First-principles data

Cs2Hg3I8 (space group No. 8) by r2SCAN-L -> theoretical least direct gap 1.90 eV
wolframite-type magnesium tungsten oxide (space group No. 13) by r2SCAN0 (remark: the highest of several in any direction) -> LO phonon at Γ 968 cm⁻¹
defect chalcopyrite mercury gallium selenide (space group No. 82) by optB88-vdW -> formation energy -0.48 eV per atom
cadmoselite (cadmium selenide) by PBE+D3 -> elastic constant C33 78.9 GPa, elastic constant C44 11.4 GPa, elastic constant C66 12.6 GPa; vs lab value: C33 = 83.6 GPa (hexagonal), C44 = 13 GPa (hexagonal, 298 K, ultrasound), C66 = 14.45 GPa (single crystal, 298 K)